formula & case & functional & remark & result \\
\hline
reaction iPr-dad* → 2 CH3CH(CH3)NCH* on Si-terminated CoSi2(111) & iPr-dad: 1,4-diisopropyl-1,4-diazabutadiene & rev-vdW-DF2 & - & r‡(C–C), breaking bond 1.95 angstrom; imaginary frequency of the transition state (magnitude, rigid slab) 339 cm⁻¹; transition-state net Bader charge of the adsorbate -1.92 e; ZPE correction to the forward barrier -0.11 eV \\
hydrogen interstitial defect in a-In-Ga-O, In/Ga = 1/5 & 180-atom model no. 5 & r2SCAN + transition-state theory & a learned potential made the glass; the activation energy is too high, to judge by measurements & diffusion activation energy of the defect (charge state +1, 100–400 °C) 1.06 eV; log₁₀(D₀ / cm² s⁻¹) for charge state +1, 100–400 °C -2.4 \\
gas-phase reaction Hf(OMe)3(OEt) → HfH(OMe)3 + MeCHO & - & PBE0-D3(BJ)//ωB97M-V & not checked against measurements; the saddle lies below the separated products & enthalpy of activation at 298 K (one step) 202.7 kJ/mol \\
*Al(CH3CH(CH2)CH3)3F → *Al(CH3CH(CH2)CH3)2F + *CH3CH(CH2)CH3 on Al3Ta(110) (Al-terminated) & - & rev-vdW-DF2 & the barrier may be too low, as DFT didn't follow the whole path & Al–C distance in the transition state, breaking bond 2.79 angstrom; imaginary frequency of the transition state (magnitude, rigid slab) 37 cm⁻¹; transition-state net Bader charge of the adsorbate -0.96 e; ZPE correction to the forward barrier 0.01 eV \\
formation of [NbO(H2PO4)(OH)2(H2O)2] and H2O from [NbO(OH)3(H2O)2] and H3PO4 in aqueous solution & ligand, in any protonation state: phosphate & PBE0-D3(BJ)/SMD//B3LYP-D4 with no outer waters & not checked against measurements, and ωB97M-V/SMD's mean absolute error on binding constants is 8.1 log units & logarithm of the equilibrium constant (log_10 K) at 25 °C 6.9 \\
gas-phase reaction LaCl3(OH2) → LaCl3 + H2O & - & ωB97M-V//PBE0-D3(BJ) & not checked against measurements & bond dissociation enthalpy, ΔH_298 95.9 kJ/mol; Gibbs energy change on reaction at 298 K and 1 bar 58 kJ/mol; Gibbs energy change on reaction at 500 K and 1 bar 31 kJ/mol; Gibbs energy change on reaction at 700 K and 1 bar 5 kJ/mol \\
InGaZnO4 (amorphous, quench rate = 270 K/ps) & Ga atom (bonded to 4 O; 3.67 Å from the defect) at an O vacancy (charge 0; the missing O was bonded to 3 In and 1 Ga; nearest metals In at 1.5 Å, In at 2.1 Å, In at 2.4 Å, Ga at 2.8 Å and In at 3.7 Å) & HSE06 on r2SCAN geometries & such values missed their lab check; a learned potential made the glass & ⁷¹Ga C_Q -10.5 MHz \\
initially bare Al(100), after adsorbing 18.9 O per nm² & 1.27 nm² cell & RPBE//r2SCAN+rVV10 & a rebuilt layer, which a real surface needn't reach; r2SCAN+rVV10 missed its lab check on level shifts & surface work function 3.39 eV; work function change relative to the unmodified surface -0.85 eV \\
clean Si(100)-p(2×2) with buckled dimers & C atom (bonded to 3 H and Si; one of 3 alike) of intact adsorbed SiMe3F, areal coverage of 0.85 per square nanometer & r2SCAN+rVV10 & at best metastable, as a reacted form is lower & d(C–H) 1.09 angstrom; d(C–Si) 1.84 angstrom; height relative to the topmost heavy atom of the surface before adsorption 3.3 angstrom \\
adsorbate-free Au(111) surface & ordered monolayer of the alkyne C20H38 (R-C≡CH → RCC* + ½ H2, R = octadecyl) & BEEF-vdW on rev-vdW-DF2 geometries & this kind of calculation missed its lab check; without the herringbone reconstruction & molecular areal density of lowest energy per molecule (candidates 3.92, 4.58 and 5.49) 5.49 molecules/nm² \\
an isolated pair of neutral Mg and Si atoms & lowest electronic state found & scalar-relativistic r2SCAN & - & E(HOMO) at a distance of 1.4 Å -4.66 eV; E(HOMO) at a distance of 1.5 Å -4.43 eV; E(HOMO) at a distance of 1.6 Å -4.74 eV; E(HOMO) at a distance of 1.8 Å -4.88 eV; E(HOMO) at a distance of 2 Å -5.05 eV; E(HOMO) at a distance of 2.2 Å -4.88 eV \\
transition state for gas-phase ligand exchange between MoOCl3 and SiH(CH3)3 to give MoH(O)Cl2 and SiCl(CH3)3 & on the doublet potential energy surface & ωB97X-D3(BJ) & - & forming Si–Cl bond length 2.50 angstrom; Mayer bond order of the forming Si-Cl bond 0.47 \\
gas-phase reaction AlH3(C2H4) → AlH3 + C2H4 & - & CCSD(T)//PBE0-D3(BJ) & - & bond dissociation enthalpy, ΔH_298 40.0 kJ/mol \\
solid Mg2(dmamp)2(acac)2 & molecular crystal, space group P-1, Z = 1 in the primitive cell & PBE0-D4//rev-vdW-DF2 & the same calculation in rev-vdW-DF2 missed its lab check on differences between like compounds; melting and decomposition are ignored; this method overstates metal-organics' vapor pressures, on average over tenfold & log₁₀[p_vap(25 °C)/Pa] -1.3; log₁₀[p_vap(100 °C)/Pa] 3.0; log₁₀[p_vap(150 °C)/Pa] 4.9; log₁₀[p_vap(200 °C)/Pa] 6.5; sublimation temperature at 1 Torr vapor pressure 356 K \\
CH3-capped (101) facet of SiO2 in the α-cristobalite phase with 4.9 Si–CH3 bonds per nm² & surface C atom (bonded to 3 H, and to N of the adsorbate; 1.9 Å above the adsorbate-free surface's top heavy atom) beside reacted N2O (turned into CH3N2O (with CH3 from the slab, on Si)), areal coverage of 0.61 per square nanometer & r2SCAN+rVV10 & other products may be lower & d(C–H) 1.09 angstrom; C–N(ads) bond length 1.46 angstrom \\
aqueous conversion of [Sc(HO2)2(H2O)4]⁺ (distorted dodecahedral, singlet, ligand bound by 2 O and 2 OH, protonated at coordinated O ×2) to [Sc(HO2)2(H2O)3]⁺ (pentagonal bipyramidal, singlet, ligand bound by 2 O and 2 OH, protonated at coordinated O ×2) & balanced by liquid water; ligand, in any protonation state: peroxide & r2SCAN-D4/SMD//B3LYP-D4 with no outer waters & not checked against measurements & standard Gibbs free energy change at 25 °C 8.4 kJ/mol \\
bare β-Si3N4(0001) & band of the C-H stretch of CH3 bonded to C (the highest in wavenumber of 3 such; one mode per cell) at the reacting site after the step Hf(NEtMe)4 → Hf(NEtMe)3* + NEtMe*, 1.5 nm² cell & rev-vdW-DF2 & not checked against measurements; the product may have lower forms & IR band intensity per simulation cell (electric field along the surface normal) 0.1 km/mol \\
V_O defect in amorphous In-Ga-Zn oxide, In/Ga/Zn = 1/4/1 & mean over samples & HSE06 (relaxed in HSE06) + transition-state theory with r2SCAN prefactors & a learned potential made the glass; not checked against measurements & log10 D_eff [cm²/s] (T = 100 °C, EF = CBM, trapping at q = 0) -26.1; log10 D_eff [cm²/s] (T = 200 °C, EF = CBM, trapping at q = 0) -20.8; log10 D_eff [cm²/s] (T = 300 °C, EF = CBM, trapping at q = 0) -17.3; log10 D_eff [cm²/s] (T = 400 °C, EF = CBM, trapping at q = 0) -14.8 \\
aqueous-phase hydrolysis of the Si-N linkage by H3O⁺ in the Si(OH)3-N(CH3)2 cluster representing SiCN & 3 additional explicit H₂O, etchant at 1 mol L⁻¹, alternative pathway (associative) rather than the lowest found & PBE0-D3(BJ)/SMD//B3LYP-D4 & this method missed its lab check; ωB97M-V's Si-N barriers are far below those from measured etch rates & maximum Gibbs energy rise from the reactants or any minimum to a later transition state at 25 °C 37.9 kJ/mol \\
gaseous bis(dimethylamino)dimethylsilane (SiMe2(NMe2)2) & N atom (bonded to 2 C and Si; one of 2 alike), molecule in isolation & r2SCAN+rVV10 & - & d(N–C) 1.45 angstrom; d(N–Si) 1.72 angstrom \\
Ru(0001)-(2×2) with 0.25 ML of O in hcp sites & C atom (bonded to 2 H, C and S) of intact adsorbed BuSH, areal coverage of 0.99 per square nanometer & r2SCAN+rVV10 & - & d(C–H) 1.09 angstrom; interatomic distance between bonded C atoms 1.52 angstrom; d(C–S) 1.84 angstrom; height relative to the topmost heavy atom of the surface before adsorption 2.3 angstrom \\
gaseous HNO & name: nitroxyl & ωB97M-V//ωB97X-D3(BJ) & - & spin degeneracy of the electronic ground state 1 \\
reaction Ti(N(CH3)2)2(NH3)* → Ti(N(CH3)2)2* + NH3* on N/Ti-terminated TiN(100) & - & harmonic transition-state theory on RPBE//rev-vdW-DF2 & - & 200 °C forward rate constant, log10(k/s⁻¹) 6.4; 300 °C forward rate constant, log10(k/s⁻¹) 7.5; 400 °C forward rate constant, log10(k/s⁻¹) 8.3; base-10 logarithm of the per-site reverse rate constant in s⁻¹ at 300 °C and unit coverages 6.7 \\
gaseous RhBr(CO) & name: bromo(carbonyl)rhodium & PBE0-D3(BJ)//ωB97X-D3(BJ) & not checked against measurements & vertical ionisation energy (VIE) 9.18 eV; adiabatic ionisation potential (AIP) 8.98 eV; EA_v 2.56 eV; adiabatic electron affinity (EA_a) 2.75 eV; vertical photodetachment energy of the anion 2.89 eV \\